Calculations on tetragonal Ti3Ag4 (I4/mmm, no. 139) with MACE-MPA-0 (machine-learned potential) (remark: doubtful: it relaxed to a cell whose proportions differ from the given one's by over 8%) yield a volume of 17.4 Å^3/atom. Calculations on the neutral Au self-interstitial (Au_i) in tetragonal Y4AuAg3 (P4/mmm, no. 123) (32-site supercell) with mBEEF yield a N(E) within ~0.4 eV of EF of 0.609 states/eV per atom. Calculations on a neutral Se vacancy defect (Vac_Se) in tetragonal La2AsSe (I41/amd, no. 141) (32-site supercell) with r2SCAN yield a N(E) within ~0.4 eV of EF of 0.461 states/eV per atom. Calculations on tetragonal Ba2Zn3In4Sn (P-4m2, no. 115) with PBEsol yield a formation energy of -0.36 eV atom⁻¹.